First-principles data

rubidium gold tin silicide Rb2Au6SnSi [No. 160] by r²SCAN (remark: doubtful: the cell and its end members may not have kept one structure) => energy of mixing from RbAu3Si and RbAu3Sn in the R3m structure -2.757 meV/atom